Computed values

CuAuSeS3 in No. 11 by DFT-HSE06 => smallest interatomic separation 2.079 Å